r²SCAN gives YRh3C (Pm-3m) an electronic DOS at the Fermi energy of 0.093 per eV per atom. r²SCAN+rVV10 shifted to the HSE06 gap predicts that C$_{9}$H$_{13}$ClN$_{2}$O$_{2}$ (P$\bar{1}$, no. 2) has a long-wavelength refractive index of 1.82, an electronic contribution to the dielectric constant of 3.33, a real refractive index (589 nm) of 1.94, a long-wavelength refractive-index anisotropy of 0.379, a birefringence at a wavelength of 589 nm of 0.413 and a direct absorption onset at α = 1 μm⁻¹ of 2.75 eV. r²SCAN+rVV10 predicts that Tl2TcBr2Cl4 (I4/mmm) has an electron effective mass for density of states calculations of 2.6 m₀, an effective density of states in the conduction band at 300 K of 1e+20 cm^-3, a separation between the lowest conduction band and the next one of the same spin of 0.03 eV, a hole effective mass of 2.2 m₀, an effective hole mass for density of states calculations of 4.3 m₀ and a N$_{V}$ (300 K) of 2.2e+20 cm^-3. r²SCAN+rVV10 gives YErNa$_{2}$Se$_{4}$ (P2/m, no. 10) a volume per atom of 24.9 Å3/atom. r²SCAN+rVV10 gives NpKRb$_{2}$Cl$_{6}$ (P2$_{1}$/c, no. 14) a net magnetic moment μ of 0.40 μB per atom. r²SCAN gives RuSrSi (P4/nmm, no. 129) a bulk modulus of 33 GPa. r²SCAN predicts that Al$_{4}$PdY (Cmcm, no. 63) has a shear modulus of 56.6 GPa, a tensile modulus of 142 GPa, a Poisson coefficient of 0.26, a crystallographic density D$_{x}$ of 4.60 g/cm³, a bulk modulus of elasticity of 97.3 GPa and a universal anisotropic index of 0.32. r²SCAN+U predicts that Li2PaPuCl8 (P-1) has a Pa 6d orbital occupancy per atom of 1.5, a normalized first moment of the occupied Pa 6d projected density of states about E$_{F}$ of -5.82 eV, a Pa 5f orbital occupancy per atom of 1.9, a normalized first moment of the occupied Pa 5f projected density of states about E$_{F}$ of -1.63 eV, a Pu 6d orbital occupancy per atom of 1.1 and a Pu 5f orbital occupancy per atom of 5.7. r²SCAN+rVV10 gives RbK3Pa2Se6 (C2/m) a net magnetic moment μ of 0.00 μB per atom. r²SCAN+rVV10 predicts that α-La$_{2}$S$_{3}$ has a bulk modulus of 75 GPa. r²SCAN gives RhLa$_{2}$NaO$_{6}$ (P2$_{1}$/c, no. 14) an unsigned quadrupole coupling constant (QCC) of La of 53.5 MHz, a position of the highest-frequency peak in the lanthanum NQR spectrum of 11.4 MHz, a Rh-site V$_{zz}$ of 14.8 ×10²¹ V/m² and an electric field gradient asymmetry η at the rhodium nucleus of 0.14. r²SCAN gives Pd$_{3}$MgLa$_{2}$As$_{4}$ (P$\bar{4}$m2, no. 115) an As 4s orbital occupancy per atom of 1.6, a normalized first moment of the occupied As 4s projected density of states about E$_{F}$ of -11.54 eV, an As 4p orbital occupancy per atom of 3.8 and a normalized first moment of the occupied As 4p projected density of states about E$_{F}$ of -3.76 eV.